N12 predicts that the (100) facet of MgSrZn in P4/nmm (9.0 Å slab) (remark: doubtful) has a density of states within about 0.2 eV of the Fermi level of 0.776 states/eV per atom.
TM gives the (100) facet of Ag₃Au₄In₂ in C2/m (8.8 Å slab) (remark: doubtful) a density of states within about 0.2 eV of the Fermi level of 0.312 states/eV per atom.
DFT (r2SCAN) gives a (10-10)-oriented film of AgSc₆Zr₂ (approximately 15 Å thick, indexed in the ordered unit cell, with Lu on the outermost Sc sites) a density of states within about 0.2 eV of the Fermi level of 1.303 states/eV per atom.
optB86b-vdW predicts that the (100) facet of Al₂MgZn₂ in I4/mmm (11.6 Å slab) (remark: doubtful) has a density of states within about 0.2 eV of the Fermi level of 0.415 states/eV per atom.
DFT (r2SCAN) predicts that Co₃Fe₅Pt₂ in P4/mmm has a density of states within about 0.2 eV of the Fermi level of 0.462 states/eV per atom, a spin polarisation near the Fermi level of -47.68 %, a shear modulus (Hill average) of 100.5 GPa, a Young's modulus (Hill average) of 259.6 GPa, an elastic constant C11 of 331.0 GPa and an elastic constant C12 of 114.7 GPa.
DFT (LDA) predicts that a freestanding sheet of Se₈SnTi₂Zr in C2/m (1L) has a density of states within about 0.2 eV of the Fermi level of 0.198 states/eV per atom.
r2SCAN+SOC predicts that the (100) surface of LaRu2GeP in I4mm (6.2 Å film) has a density of states within about 0.2 eV of the Fermi level of 0.735 states/eV per atom.
DFT (LDA) gives AgTi₂Zr₃ in P4/mmm a density of states within about 0.2 eV of the Fermi level of 1.235 states/eV per atom.